DFT results

[rev-vdW-DF2] alpha-cristobalite SiO₂ (101) surface carrying 4.9 × 10¹⁴ single silanols/cm², band of the torsion of OH bonded to Hf (one mode per cell) at the reacting site before the step Hf-O-H* + SiMe3(NMe2) → Hf-O-SiMe3* + HNMe2 (earlier: HfCl4 binds at O-H and loses Cl as HCl, then H2O replaces the grafted group's Cl with OH, releasing HCl (three times)), 1.6 nm² supercell (remark: not checked against measurements; less sure, as it couples to atoms that were held): IIR per cell (E ⊥ surface) = 21 km/mol